First-principles data

[DFT-r2SCAN] O-deficient site (V_O) with added N close to the a-Al2O3/a-InGaZn4O7 interface, within non-crystalline Al2O3, 1.9 Å from interface no. 1 (remark: one site in one model; shallow levels aren't counted; includes a wider rearrangement of the stack): stable charge state at the VBM of amorphous InGaZn4O7 = 4 e, stable charge state at the CBM of amorphous InGaZn4O7 = -1 e
[DFT-r2SCAN] an O vacancy with added 2 H near the interface of amorphous HfO2 on amorphous InGaZn4O7, 0.6 Å into the amorphous InGaZn4O7 from interface 1 (remark: one site in one model; shallow levels aren't counted; the passivant doesn't stay bonded at the defect; a nearby site is lower; a lower state of another sort isn't counted): stable charge state at the VBM of amorphous InGaZn4O7 = 4 e, stable charge state at the CBM of amorphous InGaZn4O7 = 2 e